DFT results

formula  system  theory  remark  E(solute at its as-cleaved free-surface site) − E(solute on a substitutional site in bulk Cu) [eV]
Co at the Σ13 (431)[$\bar{1}$11] STGB in fcc Cu  one solute atom per 0.98 nm²  DFT (r2SCAN)  not checked against measurements  0.18